Computed values

A neutral vacant Hf site (6-fold site) in Ba₂Hf₇O₁₆ in No. 148 (25-atom cell) was studied in GGA-PBEsol, where its average outward displacement of the defect's nearest neighbors equals 0.210 Å and its maximum change in position of a host atom equals 0.240 Å.
When O2Zr (phase not stated) is measured, the electron affinity is 2.5 eV. the O₂Zr (100) surface in No. 137 (9.1 Å film) was studied in GGA-PBE, where its EA equals 2.2 eV.
Within PBE0, NaLiGe2Ta2O10 in C2 is found to have a calculated energy gap of 5.8 eV.
A 2D sheet of O₂PbSn in No. 99 (3 layers) was studied in HSE06@PBE, where its calculated Eg^dir equals 0.962 eV.
Within PBE+D3(BJ), a Sb dopant on a Se site (site 1 of 3) in MoSSe₃Ti in No. 156 (1 in 12) is found to have a length of lattice vector a of 3.278 Å, a lattice parameter c of 12.73 Å, a mean distance between the dopant and its 3 nearest neighbours of 2.918 Å and a volume change per atom of 0.476 %.
the Cl₂Li₅N (112̄0) surface in No. 166 (5.4 Å film) was studied in HSE, where its calculated energy gap equals 2.4 eV.
A (100)-oriented film of AsNbP (about 8 Å thick (on the ordered crystal's own axes), with Sb for the outermost As) was studied in GGA-PBEsol, where its WF equals 3.9 eV.
CNNbTa in No. 156 was studied in PW91, where its density of electronic states g(E) within roughly 0.4 eV on either side of the Fermi level equals 0.380 states/eV per atom.